Simulation summary

1. gaseous Nb(NtBu)F3⁻, doublet, anion of: (tert-butylimido)trifluoroniobium: ωB97X-D3(BJ) largest F-Nb-N angle 134 degrees